| formula | system | functional | remark | Maxwellian electron-impact ionization rate coefficient at T_e = 2 eV [m³/s] | Maxwellian electron-impact ionization rate coefficient at T_e = 3 eV [m³/s] | Maxwellian electron-impact ionization rate coefficient at T_e = 5 eV [m³/s] | Maxwellian electron-impact ionization rate coefficient at T_e = 10 eV [m³/s] |
|---|---|---|---|---|---|---|---|
| gaseous MoF4Cl | name: chlorotetrafluoromolybdenum | binary-encounter-Bethe (BEB) theory on G0W0 levels//ωB97X-D3(BJ) | not checked against measurements | 8e-17 | 9.5e-16 | 8.6e-15 | 5.9e-14 |